[LDA] monoclinic ordered ZrS1.5Se0.5 [Pm] (remark: doubtful: it includes the strain energy of another functional's geometry): ΔE_f = -1.59 eV atom⁻¹